Simulation summary

1. V2Sn2S3Se5 (Cm), free-standing 2D crystal, 1 layer: DFT-LDA density of states within about 0.2 eV of the Fermi energy 0.439 states/eV per atom, maximum spin magnetic moment on a single atom 0.001 Bohr magnetons
2. SrMgLaIn (110) (F-43m), 8.4 Å film: HSE03 density of states within about 0.2 eV of the Fermi energy 0.725 states/eV per atom